r2SCAN+U run on Mg2FeNb2O8 (magnesium iron niobium oxide) (C2/c) finished: formation enthalpy = -2.83 eV per atom
r2SCAN+rVV10 run on AgIn2AsTe2(101) (Cc) finished: surface energy σ = 0.49 J m-2